DFT-PBEsol predicts that hcp aluminum [No. 194] (remark: doubtful) has a N(E) within ~0.4 eV of E_F of 0.447 states/eV per atom. r2SCAN+D3(BJ)-ATM predicts that a neutral Pt vacancy (V_Pt) (site 5 of 5) in tetragonal PdPt5GeSi5 [No. 99] (48-site supercell) has a N(E) within ~0.4 eV of E_F of 0.196 states/eV per atom. MACE-MPA-0 (machine-learned potential) gives a (100) slab of orthorhombic chromium tantalate [No. 31] (4.5 Å thick layer) an E_surf of 1.38 J/m^2. DFT-PBEsol predicts that O substituting for N (next to 4 Sc and 2 Y) in YScN2 [P4/mmm] (1 in 16) has a length of lattice vector a of 3.316 angstrom, a c lattice constant of 4.658 angstrom, a mean distance between the dopant and its 6 nearest neighbours of 2.385 angstrom and a volume change per atom of -0.226 %.